Simulation summary

formula, system, functional, remark, result
the reaction SiH3N(CH3)2* → N(CH3)2* + SiH3* on Si-terminated C54-TiSi2(111) precovered with 8.8 Br per nm², 1.36 nm² cell, harmonic transition-state theory on RPBE//rev-vdW-DF2, "the surface itself rearranges; an adsorbed state may be short-lived; it may split as it lands; the layer has a lower arrangement that the search missed; the layer rearranges into a higher form than its reference, and a lower one may exist; the search may have missed a lower arrangement of the layer; may include a further rebuilding of the surface; the layer is metastable; only an estimate, as no saddle converged; may be too fast, as any rise to the separated fragments isn't counted; the reactant is unbound in this method, so this means little", log10 of the forward rate constant in s⁻¹ at 200 °C -28.0; log10 of the forward rate constant in s⁻¹ at 300 °C -21.5; log10 of the forward rate constant in s⁻¹ at 400 °C -16.8
interstitial H in the near-interface region of the HfO2/GaN(0001) system, "0.1 Å into GaN from interface 2, N face (000-1) of GaN against HfO2, bonded to 1 N at charge +1 and to 2 Hf at charge -1", HSE06, one site in one model; this method missed its lab check, "Fermi level position above the GaN VBM where the stable charge state changes between +1 and -1 2.92 eV; depth of the (+1/-1) level below the GaN conduction band minimum 0.30 eV; Et − Ev (+1/-1), a-HfO2 3.60 eV; trap level (+1/-1) below EC of a-HfO2 1.95 eV"